DFT results

Formula; Symmetry; Case; Functional; Remark; Top optical phonon [cm⁻¹]
In2AlP2As; Cm; at 1.5 GPa; SevenNet-0+D3(BJ) (machine-learned potential); without LO-TO splitting; 400
LaLiOSe; #129; -; r²SCAN+D3(BJ); without LO-TO splitting; 493
Br₆InSeTl; #82; -; PBEsol; without LO-TO splitting; 214
Al₅CoTi; #123; -; PBEsol; without LO-TO splitting; 383
AgTi₂; #139; +2% strain along [100], no Poisson relaxation; MACE-MPA-0 (machine-learned potential); without LO-TO splitting; 276
LaPd2Al3; P6/mmm; -; r2SCAN; without LO-TO splitting; 396
SrMgAl3; I-4m2; -; HSE12; without LO-TO splitting; 358
Ga₂In₂N₅Sc; #44; -; PET-MAD-S 1.6+D3(BJ) (machine-learned potential); without LO-TO splitting; 685
Ni₄Pt; #87; -1.5% [110] uniaxial strain; MEAM (force field); without LO-TO splitting; 262
SSeTe₂Ti₂; #156; -3.6% biaxial strain parallel to (0001), zero out-of-plane strain; r²SCAN+rVV10; without LO-TO splitting; 378
Co₆HfSn₃Zr₂; #71; -; PBEsol; without LO-TO splitting; 233
KPZn; #194; -; PBEsol; without LO-TO splitting; 330
uzonite (tetraarsenic pentasulfide); -; under 4 GPa; HSE06+D3(BJ); without LO-TO splitting; 417
Cd7HgTe8; P3m1; -; r2SCAN; without LO-TO splitting; 161
La₂P₂PdPt; #187; biaxially strained by -2% in the (0001) plane; r2SCAN; without LO-TO splitting; 305
L12 Rh₃V; -; +1.5% strain along [111], no Poisson relaxation; r2SCAN; without LO-TO splitting; 234